{"formula": "AuGe2In3Sr3", "sg": "P31m", "xc": "PBEsol", "lattice constant a [Å]": 7.533, "lattice constant c [Å]": 4.628}
{"formula": "CrN2Nb2Ta", "sg": "P4/nmm", "case": "nickel incorporated on the chromium sublattice, on 1 of 8 sublattice sites", "xc": "HSE06", "substitution energy [eV]": 0.5}
{"formula": "AsAuC2Mn4", "sg": "P-6m2", "case": "(11-20) facet, d_slab = 7.4 Å", "xc": "PBEsol", "surface energy [J/m²]": 2.0}
{"formula": "AsGaInSb", "sg": "P1", "case": "neutral arsenic antisite on the indium site (site 2 of 2), 32-atom supercell, elemental reference states", "xc": "PBEsol", "formation energy [eV]": 1.1}